First-principles data

Q: What does r2SCAN meta-GGA give for AgNiLaP2 (P4/nmm, No. 129)?
A: The ωp is 2.91 eV, the root-mean-square Fermi velocity is 4.66 ×10⁵ m/s, the resistivity–mean free path product (ρλ) is 30.0 ×10⁻¹⁶ Ω m², the minimum plasma frequency is 2.79 eV, the plasma frequency along the direction where it is highest is 2.97 eV and the best-axis ρλ is 29.3 ×10⁻¹⁶ Ω m².

Task: estimate the r2SCAN meta-GGA result for WNi5Ir4 (P-1).
Answer: ωp 3.78 eV, root-mean-square Fermi velocity 2.71 ×10⁵ m/s, resistivity–mean free path product (ρλ) 10.3 ×10⁻¹⁶ Ω m², minimum plasma frequency 3.06 eV, plasma frequency along the direction where it is highest 4.50 eV and best-axis ρλ 7.83 ×10⁻¹⁶ Ω m²

Task: estimate the r2SCAN meta-GGA result for CuAg12In3 (P4/mmm).
Answer: ωp 7.47 eV, root-mean-square Fermi velocity 11.8 ×10⁵ m/s, resistivity–mean free path product (ρλ) 10.8 ×10⁻¹⁶ Ω m², minimum plasma frequency 7.09 eV, plasma frequency along the direction where it is highest 7.65 eV and best-axis ρλ 10.1 ×10⁻¹⁶ Ω m²

Task: estimate the r2SCAN meta-GGA result for Mn2PuSi2 (I4/mmm, No. 139).
Answer: ωp 1.44 eV, root-mean-square Fermi velocity 1.97 ×10⁵ m/s, resistivity–mean free path product (ρλ) 53.0 ×10⁻¹⁶ Ω m², minimum plasma frequency 1.36 eV, plasma frequency along the direction where it is highest 1.59 eV and best-axis ρλ 48.3 ×10⁻¹⁶ Ω m²

Q: What does r2SCAN+rVV10 give for YLa4P5 (I4/m, No. 87)?
A: The ωp is 0.44 eV, the root-mean-square Fermi velocity is 2.94 ×10⁵ m/s and the resistivity–mean free path product (ρλ) is 812 ×10⁻¹⁶ Ω m².

Q: What does r2SCAN meta-GGA give for GaNiCo2Sc4 (R-3m, No. 166)?
A: The ωp is 3.60 eV, the root-mean-square Fermi velocity is 4.58 ×10⁵ m/s, the resistivity–mean free path product (ρλ) is 19.3 ×10⁻¹⁶ Ω m², the minimum plasma frequency is 3.39 eV, the plasma frequency along the direction where it is highest is 3.70 eV and the best-axis ρλ is 17.6 ×10⁻¹⁶ Ω m².

Task: estimate the r2SCAN meta-GGA result for NiNbAs2 (Pnma, No. 62).
Answer: ωp 2.69 eV, root-mean-square Fermi velocity 3.42 ×10⁵ m/s, resistivity–mean free path product (ρλ) 25.0 ×10⁻¹⁶ Ω m², minimum plasma frequency 2.36 eV, plasma frequency along the direction where it is highest 2.87 eV and best-axis ρλ 21.9 ×10⁻¹⁶ Ω m²

Task: estimate the r2SCAN meta-GGA result for Ga2PdCaGe (Imm2, No. 44).
Answer: ωp 4.89 eV, root-mean-square Fermi velocity 7.71 ×10⁵ m/s, resistivity–mean free path product (ρλ) 16.7 ×10⁻¹⁶ Ω m², minimum plasma frequency 4.68 eV, plasma frequency along the direction where it is highest 5.12 eV and best-axis ρλ 16.1 ×10⁻¹⁶ Ω m²

Q: What does r2SCAN meta-GGA give for Ni7Fe2 (P-62m, No. 189)?
A: The ωp is 5.73 eV, the root-mean-square Fermi velocity is 4.17 ×10⁵ m/s, the resistivity–mean free path product (ρλ) is 8.44 ×10⁻¹⁶ Ω m², the minimum plasma frequency is 5.05 eV, the plasma frequency along the direction where it is highest is 6.90 eV and the best-axis ρλ is 4.66 ×10⁻¹⁶ Ω m².

Q: What does r2SCAN meta-GGA give for Sn2Gd (Cmcm, No. 63)?
A: The ωp is 3.93 eV, the root-mean-square Fermi velocity is 6.43 ×10⁵ m/s, the resistivity–mean free path product (ρλ) is 22.0 ×10⁻¹⁶ Ω m², the minimum plasma frequency is 3.55 eV, the plasma frequency along the direction where it is highest is 4.51 eV and the best-axis ρλ is 17.5 ×10⁻¹⁶ Ω m².

Task: estimate the r2SCAN+rVV10 result for AgSn3Se6 (R3).
Answer: ωp 1.81 eV, root-mean-square Fermi velocity 2.33 ×10⁵ m/s, resistivity–mean free path product (ρλ) 37.6 ×10⁻¹⁶ Ω m², minimum plasma frequency 1.16 eV, plasma frequency along the direction where it is highest 2.06 eV and best-axis ρλ 29.7 ×10⁻¹⁶ Ω m²

Task: estimate the r2SCAN meta-GGA result for InHf4MgC2 (P-6m2, No. 187).
Answer: ωp 4.09 eV, root-mean-square Fermi velocity 5.74 ×10⁵ m/s, resistivity–mean free path product (ρλ) 18.1 ×10⁻¹⁶ Ω m², minimum plasma frequency 1.59 eV, plasma frequency along the direction where it is highest 4.88 eV and best-axis ρλ 13.2 ×10⁻¹⁶ Ω m²